Simulation summary

gallium nitride, Ge_{Ga}-V_{Ga}, q = -2 by r²SCAN (remark: such values missed their lab check, which had only other elements) => Ga 2p BE(defective) − BE(pristine), initial state only, 2-atom mean for the lower-valued of 2 kinds of site at 2.7 Å from the defect centre -0.95 eV, Ga 2p BE(defective) − BE(pristine), initial state only, 2-atom mean for the higher-valued of 2 kinds of site at 2.7 Å from the defect centre -0.83 eV, mean initial-state Ga 2p binding energy shift of 2 atoms at 3.5 Å from the defect centre, relative to the pristine crystal -1.09 eV, Ga 2p EB(defective) − EB(pristine) in the initial-state picture for an atom 3.9 Å from the defect centre -1.08 eV, mean initial-state Ga 2p binding energy shift of 2 atoms at 4.2 Å from the defect centre, relative to the pristine crystal -1.11 eV, mean initial-state Ga 2p binding energy shift of 2 atoms at 4.5 Å from the defect centre, relative to the pristine crystal -1.09 eV
beta-gallium oxide, S_{O}-H_{i}, +1 charge state, on the oxygen site with 3 gallium neighbors between 1.84 and 1.94 Å by r²SCAN (remark: such values missed their lab check, which had only other elements) => Ga 2p EB(defective) − EB(pristine) in the initial-state picture for an atom 3.6 Å from the defect centre 0.52 eV